| Crystal | Space group | System | Method | Remark | Result |
|---|---|---|---|---|---|
| a-InGaO (In:Ga = 3:1) | - | O atom (bonded to 3 In and 1 Ga at 1.82 to 2.41 Å), sample 3, generated by quenching, no defect introduced | HSE06 on r²SCAN geometries | such values missed their lab check; a learned potential made the glass | quadrupole coupling C_Q of ¹⁷O -2.93 MHz |
| gas-phase dissociation InMe2(NSi2H6)⁺ → InMe2 + NSi2H6⁺ (rearranged) | - | - | ωB97M-V//ωB97X-D3(BJ) | not checked against measurements | dissociation energy at 0 K 1.21 eV |
| hydrogen transfer from adsorbed HN(CH3)2 to the Si-terminated TiSi(210) surface (b < c < a setting) to form adsorbed N(CH3)2 | - | - | RPBE//rev-vdW-DF2 | - | activation barrier from the adsorbed reactant 1.18 eV; energy of the transition state relative to the gas-phase reactant 0.54 eV |
| aminated monoclinic HfO2(001), with 3.8 bridging NH2 and 3.8 bridging OH per nm² | - | recoil ejection of OH from the surface, OH launched as a whole with 8.422 eV along the outward normal, its O having 2 bonds to surface Hf and lying 1.69 Å below the outermost atom, 1.06 nm² surface cell, T = 0 K, single trajectory | r²SCAN molecular dynamics | - | magnetic moment within the OH's atomic spheres (at 51.53 fs) 0.33 μB; magnetic moment within the OH's atomic spheres (at 63.35 fs) 0.36 μB; magnetic moment within the OH's atomic spheres (at 75.2 fs) 0.38 μB |
| gas-phase dissociative electron attachment e⁻ + SnCl2(OMe2) → SnCl2⁻ + Me2O | - | - | B2GP-PLYP-D3(BJ)//ωB97X-D3(BJ) | not checked against measurements | thermochemical threshold energy at 0 K -0.78 eV |
| two-atom system of uncharged Ru and I in free space | - | lowest-energy electronic solution found, head-on encounter, energy as ECM | scalar-relativistic LDA | not checked against measurements | distance of closest approach (at 1000 eV) 0.713 Å; distance of closest approach (at 3000 eV) 0.514 Å |
| glassy InGaZnO4 | - | Zn atom (bonded to 4 O; 4.00 Å from the defect) at an O vacancy holding one H (charge -1; as H on metal; the missing O was bonded to 1 In, 1 Ga and 2 Zn; nearest metals Ga at 1.7 Å, Zn at 2.0 Å, Zn at 2.4 Å, In at 3.1 Å and Ga at 3.2 Å) | DFT-r2SCAN | such values missed their lab check; a learned potential made the glass; it may ionize in a larger cell; metals trap two of the electrons, and in HSE06 such forms are almost never as stable as charge +1; the sign means little, as η is near 1 | quadrupole coupling C_Q of ⁶⁷Zn 19.0 MHz; field-gradient asymmetry η 0.92 |
| POF3/Ir(111) adsorption system | - | - | r²SCAN+rVV10//rev-vdW-DF2 | the same calculation in rev-vdW-DF2 missed its lab check | adsorption energy (negative if bound) -0.63 eV; formation energy (against H2O(g), PH3(g), HF(g) and H2(g)) -2.67 eV |
| TS2 (aqueous Si–N cleavage by OH⁻, Si(NH2)3-NHSi(CH3)3 cluster model of SiCN) | - | 3 further explicit waters, etchant at 1 mol/L, associative path; at this point: H transfer | ωB97M-V/SMD//B3LYP-D4 | - | Si-N Wiberg bond order (bond to the leaving group) 0.48; intrinsic atomic orbital charge on the central Si 1.69 e; intrinsic atomic orbital charge on the leaving N -1.04 e |
| C14 Laves phase LuOs2 | - | - | TASK | not checked against measurements | ballistic conductance per area (across the (0001) plane) 0.927 ×10¹⁵ S/m²; ballistic conductance per area (across the (10-10) plane) 0.496 ×10¹⁵ S/m²; ballistic conductance per area (across the (11-20) plane) 0.506 ×10¹⁵ S/m²; ballistic conductance per area (across the (10-11) plane) 0.668 ×10¹⁵ S/m²; ballistic conductance per area (mean over all planes) 0.697 ×10¹⁵ S/m² |
| O interstitial in amorphous Ga-Zn-O (Ga:Zn = 2:1) | - | peroxo site, q = 0 geometry: d(O–Ga) = 1.89 Å, d(O–Zn) = 2.22 Å, d(O′–Ga) = 1.86 Å, d(O′–Zn) = 2.05 Å | DFT-HSE06 | a learned potential made the glass; not checked against measurements, and a related check on crystals missed; a single hole may be bound too weakly; one site in one model | transition level below conduction band (0/-1) 1.35 eV; transition level below conduction band (-1/-2) 1.99 eV; transition level above valence band (0/-1) 1.95 eV; transition level above valence band (-1/-2) 1.32 eV |
| amorphous In-Ga-Zn oxide (In:Ga:Zn = 2:1:1) | - | O atom (of a hydroxyl; neighbours Zn at 2.06 Å (which has 4 O), In at 2.23 Å (5 O), In at 2.42 Å (6 O); H at 0.978 Å; 0.98 Å from the defect) at interstitial H (charge +1; as a hydroxyl; nearest metals Zn at 2.5 Å, In at 2.7 Å, In at 2.8 Å, In at 3.2 Å and In at 3.2 Å) | HSE06 ΔSCF on r²SCAN geometries | a learned potential made the glass; without the cell's charged background, about 0.2 eV higher per unit of positive charge | core-level O 1s binding-energy shift (relative to its element's mean in the defect-free film) 1.59 eV |
| protonolysis reaction HfCl4(g) + H2O2(g) → Hf(OOH)Cl3(g) + HCl(g) | - | - | transition-state theory with Eckart tunneling on ωB97M-V//ωB97X-D3(BJ) | this method missed its lab check on rates | log10 of the rate constant in cm³ molecule⁻¹ s⁻¹ (100 °C, high-pressure limit) -14.0; log10 of the rate constant in cm³ molecule⁻¹ s⁻¹ (200 °C, high-pressure limit) -14.0; log10 of the rate constant in cm³ molecule⁻¹ s⁻¹ (300 °C, high-pressure limit) -13.9; log10 of the rate constant in cm³ molecule⁻¹ s⁻¹ (400 °C, high-pressure limit) -13.8 |
| alpha-quartz SiO2 | P3221, No. 154 | (Zr(Si)–V(Si)) defect complex, charge -1, spin 1/2, about C1 symmetry, nucleus: O with 1 O at 1.32 Å and 1 Zr at 2.42 Å, part of the defect and with the most spin | r²SCAN on HSE06 geometries | - | quadrupole coupling eQVzz/h of ¹⁷O 17.7 MHz; net spin on the atom (in its Voronoi cell) 0.636 electrons |
| amorphous AlF3 | - | reaction Al* + 3 F* + 3 SiBr4(g) → Al vacancy + AlBr3(g) + 3 SiFBr3(g) at a top Al atom (originally bonded to 5 F), 1.39 nm² cell | r²SCAN+rVV10 | this method missed its lab check on which materials etch; one site of one small amorphous model | overall reaction energy per atom removed 3.41 eV |
| bare Ru(0001) | - | (1,3-cyclohexadiene)(p-cymene)ruthenium adsorbed on a full inhibitor layer of (dimethylamino)trimethylsilane (bound by SiMe3(NMe2) → SiC5H14N* + ½ H2; 1.9 per nm²), less one molecule per cell,, 1.57 nm² cell, gas at 10 Pa | transition-state theory on optB88-vdW//r²SCAN+rVV10 | not checked against measurements; with estimated vibrations | log10 of the equilibrium fractional coverage by the intact molecule, ignoring reactions (250 °C) 0.0 |
| amorphous multicomponent oxide with In, Ga and Zn cations in a mole ratio of 3:2:1 | - | O atom (bonded to 1 In and 2 Ga; 2.70 Å from the defect) at an O vacancy holding one H (charge +1; as H on metal; the missing O was bonded to 2 In and 2 Ga; nearest metals In at 2.0 Å, Ga at 2.3 Å, In at 2.3 Å, Ga at 2.4 Å and In at 2.9 Å) | LAK on r²SCAN geometries | such values missed their lab check; a learned potential made the glass; the sign means little, as η is near 1 | quadrupole coupling C_Q of ¹⁷O -4.52 MHz |
| Hf(NMe2)4 adsorbed on Si0.5Ge0.5(100)-(2×1), with one Cl on each dimer atom | - | coverage 0.82 per nm², reacted: HfC8H24N4Cl (with Cl from the surface, on Si) | rev-vdW-DF2//r²SCAN+rVV10 | not checked against measurements; one random arrangement of the alloy; other products may be lower | reactive adsorption energy from the gas (negative if exothermic) -0.91 eV |
| gas-phase reaction Al(vinyl)Cl2 → AlCl2 + vinyl | - | - | ωB97M-V//PBE0-D3(BJ) | not checked against measurements | bond dissociation enthalpy at 298 K 390.9 kJ/mol; Gibbs energy of reaction at 298 K and 1 bar 340 kJ/mol; Gibbs energy of reaction at 500 K and 1 bar 305 kJ/mol; Gibbs energy of reaction at 700 K and 1 bar 270 kJ/mol |
| amorphous multicomponent oxide with In, Ga and Zn cations in a mole ratio of 2:1:2 | - | Zn atom (bonded to 4 O at 1.92 to 1.99 Å), sample 1, generated by quenching, no defect introduced | HSE06 on r²SCAN geometries | such values missed their lab check; a learned potential made the glass | quadrupole coupling C_Q of ⁶⁷Zn 16.2 MHz |
| gaseous La(iPrCp)2 | - | name: bis(isopropylcyclopentadienyl)lanthanum | ωB97X-D3(BJ) | - | shortest La-C distance (center to ligand) 2.757 Å; longest La-C distance (center to ligand) 2.771 Å; iPrCp-La-iPrCp angle 133 degrees |
| gas-phase dissociative ionization e⁻ + Bi(OMe)3 → Bi(OMe)2 + OCH3⁺ (rearranged) + 2 e⁻ | - | - | ωB97M-V//ωB97X-D3(BJ) | not checked against measurements | thermochemical threshold energy at 0 K 9.89 eV |
| clean W(110) | - | reaction MoCl5 → MoCl4* + Cl* at a full inhibitor layer of trimethoxy(phenyl)silane (bound by SiPh(OMe)3 → SiC9H13O3* + ½ H2; 1.3 per nm²), less one molecule per cell,, cell footprint 1.48 nm² | optB88-vdW//r²SCAN+rVV10 | not checked against measurements; other bonds change too | reaction energy (from the separated reactants to the adsorbed products) -6.12 eV |
| a-InZnO (In:Zn = 1:1) | - | In atom (neighbours O at 2.07, 2.09, 2.10 and 2.23 Å; H at 1.95 Å; nearest metal In at 3.11 Å; 1.95 Å from the defect) at interstitial H (charge -1; as H on metal; nearest metals In at 2.0 Å, In at 2.0 Å, Zn at 2.8 Å, In at 2.9 Å and In at 3.8 Å) | HSE06 ΔSCF on r²SCAN geometries | not checked against measurements; a learned potential made the glass; usually not the lowest form at this charge; without the cell's charged background, about 0.2 eV higher per unit of positive charge | core-level In 3d binding-energy shift (relative to its element's mean in the defect-free film) -0.07 eV |